Simulation summary

Task: estimate the hybrid DFT (HSE06) result for trigonal aluminum gallium arsenide Al5GaAs6 [P31m] (remark: doubtful: it includes the strain energy of another functional's geometry).
Answer: GaAs–AlAs mixing energy (P63mc endmembers as reference) 1.102 meV per atom